- a single W adatom on Ta(110) with Zr in a quarter of its top layer: r2SCAN+rVV10 (remark: the slab's magnetism may be an artefact; the added element's arrangement is assumed) energy change on exchange with a surface atom -0.315 eV
- single W adatom on a 1-ML pseudomorphic Ir overlayer on Cu(111): r2SCAN+rVV10 (remark: the adatom is metastable, as it's lower once it enters or rearranges the surface; the adatom is partly embedded, or the surface buckles under it; the added element's arrangement is assumed) energy change on exchange with a surface atom -0.677 eV